DFT results

beta-Si3N4 [P63/m], Zn on Si's site, charge 0, spin 1, about Cs symmetry by r2SCAN on HSE06 geometries → total spin population on the N atoms 1.98 electrons, total spin population on the Si atoms -0.01 electrons, total spin population on the Zn atoms 0.04 electrons